Calculated properties

Ti₄N (space group No. 221) by r2SCAN => incompressibility 164 GPa
Sc3Se2S2 (space group C2/m) by PBEsol => incompressibility 68 GPa